Compound & Symmetry & Theory & Result \\
\hline
dysprosium copper tungsten oxide DyCuW$_2$O$_8$ & P$\bar{1}$, triclinic & r2SCAN & electrons per atom (filled shells, Dy 5d) 1.1; band centre from the valence band top (filled shells, Dy 5d) -5.52 eV; electrons per atom (filled shells, Cu 3d) 9.6; band centre from the valence band top (filled shells, Cu 3d) -0.82 eV; electrons per atom (filled shells, W 5d) 3.1; band centre from the valence band top (filled shells, W 5d) -6.46 eV \\
RbLa9Ir4O24 & I4/m & r2SCAN & electrons per atom (filled shells, Ir 5d) 6.3; band centre from the valence band top (filled shells, Ir 5d) -4.56 eV; electrons per atom (filled shells, O 2p) 4.8; band centre from the valence band top (filled shells, O 2p) -3.45 eV \\
thallium uranium tin sulfide Tl$_3$USn$_2$S$_6$ & C2/m, monoclinic & r²SCAN+rVV10 & electrons per atom (filled shells, Tl 6s) 1.9; band centre from the valence band top (filled shells, Tl 6s) -4.46 eV; electrons per atom (filled shells, Tl 6p) 0.9; electrons per atom (filled shells, U 6d) 2.7; electrons per atom (filled shells, U 5f) 2.8; band centre from the valence band top (filled shells, U 5f) -0.97 eV \\
La-Co-Ru compound La$_6$Co$_2$Ru & C2/m, monoclinic & r2SCAN & electrons per atom (filled shells, Ru 4d) 7.4; band centre from the Fermi level (filled shells, Ru 4d) -2.07 eV \\
rubidium osmium oxide Rb$_3$OsO$_5$ & Cmcm, orthorhombic & r2SCAN & electrons per atom (filled shells, Rb 4p) 6.0; band centre from the valence band top (filled shells, Rb 4p) -11.16 eV; electrons per atom (filled shells, Os 5d) 4.9; band centre from the valence band top (filled shells, Os 5d) -6.75 eV; electrons per atom (filled shells, O 2p) 4.9; band centre from the valence band top (filled shells, O 2p) -3.86 eV \\
Fe-Co-Ga compound Fe$_4$CoGa$_2$ & R$\bar{3}$m, rhombohedral & r2SCAN & electrons per atom (filled shells, Ga 4p) 2.7; band centre from the Fermi level (filled shells, Ga 4p) -4.03 eV \\
HfNb2Ge & Cmcm & r2SCAN & electrons per atom (filled shells, Hf 5d) 3.0; band centre from the Fermi level (filled shells, Hf 5d) -2.14 eV; electrons per atom (filled shells, Nb 4d) 4.3; band centre from the Fermi level (filled shells, Nb 4d) -1.96 eV; electrons per atom (filled shells, Ge 4s) 1.3; band centre from the Fermi level (filled shells, Ge 4s) -9.34 eV \\
strontium calcium indium germanide SrCa$_2$In$_2$Ge & Cmcm, orthorhombic & r2SCAN & electrons per atom (filled shells, Ge 4p) 3.7; band centre from the Fermi level (filled shells, Ge 4p) -1.62 eV \\
ytterbium bismuth ruthenium oxide Yb$_3$BiRu$_4$O$_{14}$ & R$\bar{3}$m, rhombohedral & r2SCAN & electrons per atom (filled shells, Bi 6p) 1.2; band centre from the Fermi level (filled shells, Bi 6p) -5.22 eV; electrons per atom (filled shells, Ru 4d) 5.8; band centre from the Fermi level (filled shells, Ru 4d) -3.83 eV; electrons per atom (filled shells, O 2p) 4.9; band centre from the Fermi level (filled shells, O 2p) -4.42 eV \\
La-Ir-Cu-In compound La$_3$Ir$_2$CuIn$_3$ & P$\bar{6}$2m, hexagonal & r2SCAN & electrons per atom (filled shells, Cu 3d) 9.7; band centre from the Fermi level (filled shells, Cu 3d) -3.20 eV; electrons per atom (filled shells, In 5s) 1.2; band centre from the Fermi level (filled shells, In 5s) -5.69 eV; electrons per atom (filled shells, In 5p) 2.1; band centre from the Fermi level (filled shells, In 5p) -2.55 eV \\
francium indium sulfide Fr$_3$InS$_3$ & C2/m, monoclinic & r²SCAN+rVV10 & electrons per atom (filled shells, In 5s) 1.0; band centre from the valence band top (filled shells, In 5s) -5.57 eV; electrons per atom (filled shells, In 5p) 1.6; electrons per atom (filled shells, S 3p) 5.1; band centre from the valence band top (filled shells, S 3p) -0.87 eV \\
thallium zinc vanadium fluoride Tl$_3$Zn$_2$VF$_9$ & P$\bar{3}$m1, trigonal & r²SCAN+U & electrons per atom (filled shells, Tl 6s) 1.9; band centre from the valence band top (filled shells, Tl 6s) -4.49 eV; electrons per atom (filled shells, Tl 6p) 0.5; band centre from the valence band top (filled shells, Tl 6p) -6.10 eV; electrons per atom (filled shells, Zn 3d) 10; band centre from the valence band top (filled shells, Zn 3d) -6.52 eV \\